[r2SCAN meta-GGA] Y2Ru2Sn (space group C2/c): nearest-neighbour Ru–Ru distance = 2.39 Å, shortest Ru–Sn bond length = 2.72 Å, shortest Y–Ru bond length = 2.97 Å